compound  system  theory  theoretical maximum gap around the Fermi energy [eV]  theoretical HOMO-LUMO gap [eV]
As2Se3  sulfur on the selenium site (site 3 of 3) in a sheet, 1 of 18 replaced  HSE  1.151  1.151